Calculated properties

amorphous InGaZnO4 generated with a cooling rate of 270 K/ps, O atom (bonded to 2 Ga and 2 Zn; 3.79 Å from the defect) at an O vacancy (charge +2; the missing O was bonded to 1 Ga and 2 Zn; nearest metals Ga at 2.0 Å, Ga at 3.0 Å, Zn at 3.0 Å, Zn at 3.0 Å and Ga at 3.1 Å) by HSE06 on r²SCAN geometries (remark: such values missed their lab check; a learned potential made the glass; includes a lasting rearrangement of the glass) → quadrupole coupling C_Q of ¹⁷O -3.18 MHz